Simulation summary

Calculations on the reaction NH3(g) → NH2* + H* (dissociative adsorption) at two neighbouring rebonded atoms at a step's foot (bare Si and bare Si) on clean Si(001)-2x1, rebonded SB-stepped (4.73 nm² surface cell) with transition-state theory on rev-vdW-DF2//r2SCAN+rVV10 (remark: r2SCAN+rVV10 missed its lab check on barriers; its electronic state is in doubt; other bonds change too; the steps were kept buckled, though a level form with spins is lower in some methods) yield a log10 of the rate coefficient in s⁻¹ for crossing the barrier out of the adsorbed state at 400 °C of 8.4, a log10 of the rate coefficient in s⁻¹ for crossing the barrier out of the adsorbed state at 600 °C of 9.3, a log10 of the rate coefficient in s⁻¹ for crossing the barrier out of the adsorbed state at 800 °C of 9.9 and a log10 of the rate coefficient in s⁻¹ for crossing the barrier out of the adsorbed state at 1000 °C of 10.3.
With transition-state theory on ωB97M-V//r2SCAN+rVV10, we obtain for the reaction O-H* + SiMe3Cl → O-SiMe2Cl* + CH4 (first ligand exchange) on amorphous SiO2 with a surface OH concentration of 4.1 per nm² (1.45 nm² surface cell) (remark: r2SCAN+rVV10 missed its lab check on barriers; one patch of a glass that a learned potential made) a log10 of the rate coefficient in s⁻¹ for crossing the barrier out of the adsorbed state at 300 °C of -6.7 and a log10 of the rate coefficient in s⁻¹ for crossing the barrier out of the adsorbed state at 400 °C of -4.0.
Calculations on the reaction PH3(g) → PH2* + H* (dissociative adsorption) at the two atoms of one dimer (bare Si and bare Si) on clean Ge(001)-2×1 whose outermost atomic layer is Si (2.56 nm² surface cell) with transition-state theory on r2SCAN+rVV10 (remark: this method missed its lab check on barriers) yield a log10 of the rate coefficient in s⁻¹ for crossing the barrier out of the adsorbed state at 300 °C of 7.4, a log10 of the rate coefficient in s⁻¹ for crossing the barrier out of the adsorbed state at 400 °C of 8.2 and a log10 of the rate coefficient in s⁻¹ for crossing the barrier out of the adsorbed state at 500 °C of 8.7.
Calculations on the etch step (*N)2(*NH)TiF + HF(g) + H2O(g) → (*N)2TiF2···*NH2 + H2O(g) (HF adding across the Ti-N back bond (to *NH), with H2O as the proton's relay; Ti in place of the reacting Si atom) on NH2/NH-terminated β-Si3N4(0001) (6.0 NH2/nm², 6.0 NH/nm²) (1.50 nm² surface cell) with transition-state theory on HSE06-D3(BJ)//r2SCAN+rVV10 with a ωB97M-V cluster correction (remark: r2SCAN+rVV10 missed its lab check on barriers; a lower path may exist) yield a common logarithm of the rate coefficient in s⁻¹ for crossing the barrier from the adsorbed state at 25 °C of -1.5, a common logarithm of the rate coefficient in s⁻¹ for crossing the barrier from the adsorbed state at 250 °C of 4.4 and a common logarithm of the rate coefficient in s⁻¹ for crossing the barrier from the adsorbed state at 600 °C of 7.6.